Simulation summary

bare monoclinic-phase HfO2 (-111) substrate, surface Hf atom (bonded to 6 O, and to F of the adsorbate; 1.3 Å below the adsorbate-free surface's top heavy atom) beside reacted HF (split into F (on Hf) and H (on O)), coverage 0.76 per nm² by r2SCAN+rVV10 (remark: other products may be lower) => shortest bond length Hf-O 2.11 Å, longest bond length Hf-O 2.29 Å, bond length Hf-F (to the adsorbate) 1.97 Å
amorphous SiO2 with 4.1 F per nm², Hf atom (in C4H12HfO4; bonded to 4 O, and to O of the surface) of reacted Hf(OMe)4 (split into C3H9HfO3 (on O) and CH3O (on Si)), coverage 0.69 per nm² by r2SCAN+rVV10 (remark: one small patch, and a learned potential made the glass; the surface is metastable, as it has a lower form; other products may be lower) => shortest bond length Hf-O 1.90 Å, longest bond length Hf-O 2.61 Å, bond length Hf-O (to the surface) 2.00 Å, height above the adsorbate-free surface's top heavy atom 0.2 Å